compound  system  theory  remark  result
CH3NC(CH3)NCH2* → CH3NC(CH3)NCH* + H* on Ru(10-15)  -  harmonic transition-state theory on rev-vdW-DF2  this method missed its lab check on barriers  log10 of the forward rate constant in s⁻¹ (200 °C) 6.1; log10 of the forward rate constant in s⁻¹ (300 °C) 7.2; log10 of the forward rate constant in s⁻¹ (400 °C) 8.0; log10 of the backward rate constant in s⁻¹ (300 °C, per site at unit coverages) 6.1; log10 of the reaction probability per collision from the gas (300 °C) 0.0
Mo(NH3)F3* dissociation to MoF3* + NH3* on β-Mo2N(001) (Mo/N termination)  -  harmonic transition-state theory on optB88-vdW//rev-vdW-DF2  the same calculation in rev-vdW-DF2 missed its lab check on barriers  log10 of the forward rate constant in s⁻¹ (200 °C) 2.7; log10 of the forward rate constant in s⁻¹ (300 °C) 4.4; log10 of the forward rate constant in s⁻¹ (400 °C) 5.6
the reaction (CH3)2NNH2* → N(CH3)2* + NH2* on Ir(111) precovered with 11.6 F per nm²  1.03 nm² cell  harmonic transition-state theory on rev-vdW-DF2  this method missed its lab check on clean surfaces' barriers; may be too fast, as any rise to the separated fragments isn't counted  log10 of the forward rate constant in s⁻¹ (200 °C) 6.2; log10 of the forward rate constant in s⁻¹ (300 °C) 7.5; log10 of the forward rate constant in s⁻¹ (400 °C) 8.5
H-elimination step cyclo[CCCH2CHCHCHCHCH]* → cyclo[CCCH2CHCHCCHCH]* + H* on an IrAl(110) slab with Al/Ir termination  -  harmonic transition-state theory on r²SCAN+rVV10//rev-vdW-DF2  the same calculation in rev-vdW-DF2 missed its lab check on barriers  log10 of the forward rate constant in s⁻¹ (200 °C) 0.6; log10 of the forward rate constant in s⁻¹ (300 °C) 2.8; log10 of the forward rate constant in s⁻¹ (400 °C) 4.4; log10 of the backward rate constant in s⁻¹ (300 °C, per site at unit coverages) 2.4
the reaction Mo(acac)* + O* → Mo* + CH3C(O)2CHC(CH3)O* on Mo(110)  acac: acetylacetonate  harmonic transition-state theory on rev-vdW-DF2  this method missed its lab check on barriers; only an estimate, as no saddle converged  log10 of the forward rate constant in s⁻¹ (200 °C, per site at unit coverages) -2.0; log10 of the forward rate constant in s⁻¹ (300 °C, per site at unit coverages) 0.5; log10 of the forward rate constant in s⁻¹ (400 °C, per site at unit coverages) 2.3; log10 of the backward rate constant in s⁻¹ (300 °C, per site at unit coverages) 11.5
surface reaction CH2CC_ads → CHCC_ads + H_ads on NiAl(110), Al/Ni termination  -  harmonic transition-state theory on optB88-vdW//rev-vdW-DF2  the same calculation in rev-vdW-DF2 missed its lab check on barriers  log10 of the forward rate constant in s⁻¹ (200 °C) 0.6; log10 of the forward rate constant in s⁻¹ (300 °C) 2.8; log10 of the forward rate constant in s⁻¹ (400 °C) 4.4; log10 of the backward rate constant in s⁻¹ (300 °C, per site at unit coverages) 5.9
the reaction CH3CHC(O)CHCHCHCH* → CH3CHC(O)CHCHCHC* + H* on Rh(111)  -  harmonic transition-state theory on r²SCAN+rVV10//rev-vdW-DF2  the same calculation in rev-vdW-DF2 missed its lab check on barriers; the slab's lower magnetic state isn't used  log10 of the forward rate constant in s⁻¹ (200 °C) 10.2; log10 of the forward rate constant in s⁻¹ (300 °C) 10.7; log10 of the forward rate constant in s⁻¹ (400 °C) 11.1; log10 of the backward rate constant in s⁻¹ (300 °C, per site at unit coverages) 8.4
SiIOC(CH3)(CHC(CH3)(O))* → acac* + SiI* on the Si-terminated CoSi2(111) surface  acac: acetylacetonate  harmonic transition-state theory on optB88-vdW//rev-vdW-DF2  the same calculation in rev-vdW-DF2 missed its lab check on barriers  log10 of the forward rate constant in s⁻¹ (200 °C) 0.1; log10 of the forward rate constant in s⁻¹ (300 °C) 2.4; log10 of the forward rate constant in s⁻¹ (400 °C) 4.1; log10 of the backward rate constant in s⁻¹ (300 °C, per site at unit coverages) 4.1
reaction Co(tmeda)Cl2* + SiH3* → Co(tmeda)Cl* + SiH3Cl* on Co/Si-terminated CoSi(100)  tmeda: tetramethylethylenediamine  harmonic transition-state theory on r²SCAN+rVV10//rev-vdW-DF2  the same calculation in rev-vdW-DF2 missed its lab check on barriers; the energy of spin polarization is rev-vdW-DF2's; the barrier may be far too high, as the path may not begin at the reactant's lowest pose; the slab's lower magnetic state isn't used  log10 of the forward rate constant in s⁻¹ (200 °C, per site at unit coverages) 4.2; log10 of the forward rate constant in s⁻¹ (300 °C, per site at unit coverages) 5.8; log10 of the forward rate constant in s⁻¹ (400 °C, per site at unit coverages) 6.9; log10 of the backward rate constant in s⁻¹ (300 °C, per site at unit coverages) 9.2